Computed values

[B3LYP-D4/C-PCM with no outer waters] [Ge(C₆H₄NO₂)(OH)₄]⁻(aq), octahedral, singlet, ligand bound by 1 carboxyl O and 1 ring N; ligand, in any protonation state: picolinate: length of the bond between Ge and the carboxyl O of the ligand = 2.043 Å, germanium–ring nitrogen bond length = 2.121 Å, shortest Ge–O(hydroxo) bond distance = 1.860 Å, longest Ge–O(hydroxide) bond length = 1.874 Å